HSE06 on r2SCAN geometries predicts that a Zn atom (bonded to 5 O; 3.75 Å from the defect) at an O vacancy holding one H (charge +1; as H on metal; the missing O was bonded to 2 In and 1 Zn; nearest metals In at 1.9 Å, In at 2.2 Å, Zn at 3.0 Å, Ga at 3.2 Å and In at 3.7 Å) in amorphous In-Ga-Zn oxide (In:Ga:Zn = 3:1:1) (remark: such values missed their lab check; a learned potential made the glass; includes a lasting rearrangement of the glass) has an electric quadrupole interaction constant C_Q(⁶⁷Zn) of -28.1 MHz.
DLPNO-CCSD(T)/CBS//B3LYP-D4 plus ωB97M-V/SMD solvation with no outer waters gives the aqueous equilibrium [Zn(H2O)6]²⁺ + NO3⁻ ⇌ [Zn(NO3)(H2O)5]⁺ + H2O (ligand, in any protonation state: nitrate) (remark: the same calculation in ωB97M-V/SMD missed its lab check; the method's mean absolute error on like measurements is 9.5 log units) a base-10 logarithm of the binding constant K at 25 °C of 0.9.
DFT (r2SCAN) gives an O atom (bonded to 1 In, 1 Ga and 1 Zn; 3.56 Å from the defect) at an O vacancy (charge 0; the missing O was bonded to 2 In, 1 Ga and 1 Zn; nearest metals Ga at 1.5 Å, Zn at 2.2 Å, In at 2.3 Å, In at 2.8 Å and Ga at 3.3 Å) in a-InGaZnO4 obtained at a quenching rate of 270 K ps⁻¹ (remark: not checked against measurements; a learned potential made the glass; with the core hole its sign may differ) a ΔEB(O 1s, initial state) with respect to the pristine-film O average of 0.09 eV and an initial-state oxygen 1s core-electron binding energy minus that of the same atom without the defect of 0.08 eV.
optB88-vdW//rev-vdW-DF2 predicts that CH2CHCHNC dissociation into CH2CHCH and CN on the Ni-terminated (100) surface of δ-Ni2Si (lattice axes b < a < c) (remark: the same calculation in rev-vdW-DF2 missed its lab check) has an ETS − EIS, with the adsorbed reactant as initial state of 1.12 eV.
transition-state theory on HSE06-D3(BJ)//r2SCAN+rVV10 gives the reaction [C5H13O2Si]* + HfCp(NMe2)3 → NMe2* + [C5H13O2Si]Hf(C5H5)(NMe2)2* (HfCp(NMe2)3 = (cyclopentadienyl)tris(dimethylamido)hafnium) at a full inhibitor layer of trimethoxy(propyl)silane (bound by Si(nPr)(OMe)3 + H* → SiC5H13O2* + CH4O; 2.5 per nm²) on amorphous HfO2 with 6.7 OH per nm² (1.19 nm² cell, gas at 10 Pa) (remark: not checked against measurements; from a constrained structure, not a true saddle; one patch of a glass that a learned potential made; with estimated vibrations) an Arrhenius activation energy of the reaction from the adsorbed state at 250 °C of 3.21 eV, a log10[k(250 °C)/s⁻¹] for the adsorbed precursor state reacting of -22.8 and a log10 of the reactive uptake coefficient at 250 °C of -35.9.
ωB97M(2)//PBE0-D3(BJ) predicts that the gas-phase reaction GaHBr2 → GaHBr + Br (remark: not checked against measurements) has a bond strength as the dissociation enthalpy at T = 298 K of 365.6 kJ mol⁻¹.
transition-state theory on r2SCAN+rVV10 predicts that the reaction N-H* + Hf(MeCp)2Me(OMe) → N-Hf(MeCp)2(OMe)* + CH4 (Hf(MeCp)2Me(OMe) = methoxo(methyl)bis(methylcyclopentadienyl)hafnium) at a full inhibitor layer of acetic acid (bound by AcOH + NH2* → C2H3O2* + NH3; 4.3 per nm²) on amorphous Si3N4 surface with 4.3 NH2 nm⁻² and 4.3 NH nm⁻² (A = 1.16 nm², P = 10 Pa) (remark: not checked against measurements; a spectator ligand has slipped on or left its metal; its edge-sharing tetrahedra may be unusually reactive; one patch of a glass that a learned potential made; the slab has a lower form; with estimated vibrations) has a log10(ν / s⁻¹) of the reaction out of the adsorbed state at 250 °C of 10.2 and a log10[k(250 °C)/s⁻¹] for the adsorbed precursor state reacting of -14.3.
r2SCAN on r2SCAN+rVV10 geometries gives a Hf atom (in HfI3; bonded to 3 I, and to 3 O of the surface) of reacted HfI4 (split into HfI3 (on Al and O) and I (on Al)) on clean α-Al2O3(0001) surface (surface coverage 0.73 nm⁻²) (remark: other products may be lower; less sure, as electrons probably drifted into a level that the hole pulls down) a Bader charge on core-ionised Hf, counting the hole's positive charge of 2.27 e and a Bader electrons gained by the adsorbate upon core-hole creation (overestimates the charge transfer) of 0.44.
DFT (r2SCAN) predicts that a Ga atom (bonded to 5 O; 3.44 Å from the defect) at an O vacancy (charge 0; the missing O was bonded to 3 Ga; nearest metals Ga at 1.5 Å, Ga at 1.6 Å, Ga at 2.2 Å, Ga at 3.4 Å and Ga at 3.5 Å) in amorphous Ga2O3 (remark: not checked against measurements; a learned potential made the glass; with the core hole its sign may differ) has a ΔEB(Ga 1s, initial state) with respect to the pristine-film Ga average of 0.23 eV and an initial-state gallium 1s core-electron binding energy minus that of the same atom without the defect of -0.18 eV.
rev-vdW-DF2 gives the CH3C(CH3)NC/NiSi(111) adsorption system (Ni/Si-terminated, precovered with 13.0 Si atoms nm⁻²) (slab cell with a surface area of 1.16 nm²) a net Bader charge of the adsorbate of -1.89 e, an adsorption-induced work function change of -0.81 eV and a highest adsorbate normal-mode frequency (harmonic approximation) of 3031 cm⁻¹.
transition-state theory on r2SCAN+rVV10 predicts that the reaction SiH2Cl2(g) → SiHCl2* + H* (dissociative adsorption) at the two atoms of the upper terrace's last dimer (bare Si and bare Si) on otherwise H-passivated Si(001)-2×1 surface with rebonded SB steps (in-plane supercell area 4.73 nm²) (remark: this method missed its lab check on barriers) has a log10(rate/s⁻¹) per free site from the gas at 1 Torr, 400 °C of 1.6, a log10(rate/s⁻¹) per free site from the gas at 1 Torr, 600 °C of 1.6, a log10(rate/s⁻¹) per free site from the gas at 1 Torr, 800 °C of 1.6, a log10(rate/s⁻¹) per free site from the gas at 1 Torr, 1000 °C of 1.6, a log₁₀ of the first-order rate constant for reaction from the adsorbed state, in s⁻¹, at 400 °C of 10.0 and a log₁₀ of the first-order rate constant for reaction from the adsorbed state, in s⁻¹, at 600 °C of 10.3.
scalar-relativistic LDA predicts that an isolated pair of neutral Cr and Mn atoms (lowest electronic state found, relative to the separate atoms) (remark: not checked against measurements) has an interaction potential at an internuclear distance of 0.2 Å of 11063.1 eV, an interaction potential at an internuclear distance of 0.25 Å of 6737.2 eV, an interaction potential at an internuclear distance of 0.3 Å of 4304.0 eV, an interaction potential at an internuclear distance of 0.35 Å of 2891.2 eV, an interaction potential at an internuclear distance of 0.4 Å of 2036.3 eV and an interaction potential at an internuclear distance of 0.45 Å of 1482.9 eV.
DFT (r2SCAN) gives an O atom (bonded to 2 In, 1 Ga and 1 Zn at 1.92 to 2.27 Å) in amorphous indium gallium zinc oxide with an atomic ratio of In:Ga:Zn = 2:2:1 (quenched sample no. 7, free of defects) (remark: such values missed their lab check; a learned potential made the glass) an oxygen-17 quadrupolar coupling C_Q of 2.00 MHz and an asymmetry ηQ of the quadrupole coupling tensor of 0.16.
r2SCAN+rVV10 predicts that an isolated slab with 8 metal-atom layers built from bulk P42/nmc Hf0.5Zr0.5O2 in the (101) orientation (planes indexed in a 3.6 × 3.6 × 5.2 Å lattice, alternating hafnium and zirconium planes, 2 F replacing oxygen at each of 4 site(s) per 45 Å² per face) (remark: not checked against measurements; the film left that phase as it relaxed, and what it became depends on the search) has a relaxation of the metal-layer spacing d_1,2 compared with the bulk crystal (first layer on the side with the higher vacuum energy level) of 8.6 %, a relaxation of the metal-layer spacing d_2,3 compared with the bulk crystal (first layer on the side with the higher vacuum energy level) of 0.8 %, a relaxation of the metal-layer spacing d_3,4 compared with the bulk crystal (first layer on the side with the higher vacuum energy level) of 1.3 %, a relaxation of the metal-layer spacing d_4,5 compared with the bulk crystal (first layer on the side with the higher vacuum energy level) of 1.5 %, a relaxation of the metal-layer spacing d_5,6 compared with the bulk crystal (first layer on the side with the higher vacuum energy level) of 1.5 % and a relaxation of the metal-layer spacing d_6,7 compared with the bulk crystal (first layer on the side with the higher vacuum energy level) of 0.7 %.
r2SCAN+rVV10//rev-vdW-DF2 gives splitting of CHOH* into CH* + OH* on the mixed aluminum/iridium-terminated IrAl(110) surface (remark: not checked against measurements) a reaction energy with each species adsorbed separately of -0.28 eV.
ωB97X-D3(BJ) gives the transition state of the gas-phase ligand exchange RhCp(CO)2 + AlH3 → RhH(CO)2 + AlH2Cp (singlet-state reaction) an absolute value of the imaginary frequency of 119 cm⁻¹, a length of the additional Rh-Al bond between the two reactants of 2.34 Å, a Mayer bond index of the additional Rh–Al bond joining the two reactants of 0.75 and a net Hirshfeld charge on the first reactant moiety of 0.05 e.
RPBE//rev-vdW-DF2 predicts that the reaction 20 CoSi2(s) + Co(iPr-dad)2(g) → Si3N4(s) + 21 CoSi(s) + 16 SiC(s) + 16 H2(g) (iPr-dad: 1,4-diisopropyl-1,4-diazabutadiene) (remark: this method missed its lab check, putting depositions too far uphill) has a reaction energy without zero-point or thermal corrections of -5.83 eV, a ΔrG at 200 °C, pi = 1 bar for every gas of -16.33 eV, a ΔrG at 300 °C, pi = 1 bar for every gas of -17.81 eV and a ΔrG at 400 °C, pi = 1 bar for every gas of -19.28 eV.
PBE0-D3(BJ)//ωB97X-D3(BJ) predicts that the gas-phase dissociative electron attachment e⁻ + Cu(OEt) → Cu⁻ + OEt (remark: not checked against measurements; a structure keeps a stray imaginary mode) has a thermodynamic threshold energy at 0 K of 1.17 eV.
r2SCAN ΔSCF on r2SCAN+rVV10 geometries gives a surface Si atom (bonded to H, 3 Ti and 2 Si; 0.1 Å above the adsorbate-free surface's top heavy atom) beside reacted HCl (split into Cl (on Ti) and H (on Si and Ti)) on clean C54 TiSi2(001) surface (surface coverage 0.64 nm⁻²) (remark: its lab check passed, but had no case like this; the thin slab distorts; the surface is metastable, as it has a lower form; includes a rearrangement of the slab; other products may be lower) a Si 2p3/2 core-level binding energy relative to EF (calibrated against one experimental peak) of 99.41 eV, a Si 2p3/2 binding energy shift relative to the substrate peak of 0.44 eV, a Si 2p3/2 initial-state shift vs. the substrate line of 0.49 eV and a final-state (screening) contribution to the Si 2p3/2 binding energy shift from the substrate line of -0.05 eV.
DD-PBE0 gives a-InGaZnO (In:Ga:Zn = 2:1:1) with one O atom replaced by N (at an O site with original bond lengths of 1.83 and 1.84 Å (Ga–O) and 2.03 Å (Zn–O)) (remark: a learned potential made the glass; not checked against measurements, and a related check on crystals missed; a single hole may be bound too weakly; one site in one model) an effective two-electron correlation energy (U_eff) of -0.21 eV.
r2SCAN-D4//ωB97X-D3(BJ) gives the gas-phase dissociative electron attachment e⁻ + AlMeI2 → AlI2 + CH3⁻ (remark: not checked against measurements) a thermodynamic threshold energy at 0 K of 3.25 eV.
RPBE//rev-vdW-DF2 predicts that Hf2P [Pnnm] (remark: not checked against measurements) has a formation energy per atom (from solid Hf and black phosphorus) of -0.98 eV per atom.
ωB97M-V//ωB97X-D3(BJ) gives the post-reactive complex for AlF3 + TiCl4 → AlClF2 + TiCl3F (ligand exchange, gas phase) (spin multiplicity 1) (remark: not checked against measurements) a ΔH_298 with respect to the isolated reactants of -110.4 kJ mol⁻¹.
DFT (r2SCAN) gives an extra La atom in hydrogenated amorphous carbon (a-C:H) with 36% H (charge 0, mean over cells' lowest sites) (remark: the glass is a bond-switching model) a Bader charge of La of 1.71 e and a net magnetic moment (spin) of 1 μB.